PBEsol predicts that Si: silicon with 2 Si added, structure 58fc91 has an energy from the start of -0.69 eV.